DFT results

- NaAlPo2 (space group I4/mcm): r2SCAN+rVV10 atomic volume 31 Å^3/atom
- Na2CuGaF7 (space group C2/c): r2SCAN+U atomic volume 12 Å^3/atom